Simulation summary

harmonic transition-state theory on optB88-vdW//rev-vdW-DF2 run on the reaction cyclo[C(CHCH2)CH(O)CHCHCHCH]* → cyclo[C(CHCH)CH(O)CHCHCHCH]* + H* on Ru(10-15) (remark: the same calculation in rev-vdW-DF2 missed its lab check on barriers) finished: decadic logarithm of the forward rate coefficient in s⁻¹ at 200 °C = 5.0, decadic logarithm of the forward rate coefficient in s⁻¹ at 300 °C = 6.3, decadic logarithm of the forward rate coefficient in s⁻¹ at 400 °C = 7.3, log10 of the reverse rate coefficient in s⁻¹ per surface site at 300 °C, for unit coverages of the reacting species = 5.9
harmonic transition-state theory on optB88-vdW//rev-vdW-DF2 run on surface reaction N₂H₄* + Br* ⟶ NH₂NH* + HBr* on the Mo(110) slab (remark: the same calculation in rev-vdW-DF2 missed its lab check on barriers; only an estimate, as no saddle converged) finished: log10 k_fwd (s⁻¹ per site, unit coverages) at 200 °C = -4.5, log10 k_fwd (s⁻¹ per site, unit coverages) at 300 °C = -1.3, log10 k_fwd (s⁻¹ per site, unit coverages) at 400 °C = 0.9, log10 of the reverse rate coefficient in s⁻¹ per surface site at 300 °C, for unit coverages of the reacting species = 8.7
harmonic transition-state theory on RPBE//rev-vdW-DF2 run on reaction Rh(acac)(CO)2* + O* → Rh(CO)2* + CH3C(O)2CHC(CH3)O* on Rh(111) precovered with 7.6 O per nm², 1.57 nm² cell, acac: acetylacetonate (remark: the layer rearranges into a higher form than its reference, and a lower one may exist; the search may have missed a lower arrangement of the layer; the barrier may be too low, as DFT didn't follow the whole path; DFT didn't follow the whole path; may be too fast, as any rise to the separated fragments isn't counted) finished: log10 k_fwd (s⁻¹ per site, unit coverages) at 200 °C = -7.7, log10 k_fwd (s⁻¹ per site, unit coverages) at 300 °C = -4.0, log10 k_fwd (s⁻¹ per site, unit coverages) at 400 °C = -1.4
harmonic transition-state theory on RPBE//rev-vdW-DF2 run on SiH₃OC(CF₃)(CHC(CF₃)(O))* → SiH₂OC(CF₃)(CHC(CF₃)(O))* + H* on Ir(211) (remark: it probably has a faster way to split; the saddle is mainly another motion than the bond's breaking) finished: decadic logarithm of the forward rate coefficient in s⁻¹ at 200 °C = 12.4, decadic logarithm of the forward rate coefficient in s⁻¹ at 300 °C = 12.4, decadic logarithm of the forward rate coefficient in s⁻¹ at 400 °C = 12.4, log10 of the reaction probability per gas-surface collision at 300 °C = -0.8